DFT results

Calculations on a surface O atom (bonded to H and Si, and to Hf of the adsorbate; level with the adsorbate-free surface's top heavy atom) beside the adsorbed product of the step O-HfCl2(OH)* + H2O → O-HfCl(OH)2* + HCl (earlier: HfCl4 binds at O-H and loses Cl as HCl, then H2O replaces the grafted group's Cl with OH, releasing HCl) on α-cristobalite SiO2(101) with 4.9 single silanols per nm² (coverage 0.61 per nm²) with r2SCAN+rVV10 (remark: the product may have lower forms) yield a d(O–H) of 0.97 Å, a d(O–Si) of 1.67 Å and a distance from surface O to the bonded Hf atom of the adsorbate of 2.36 Å.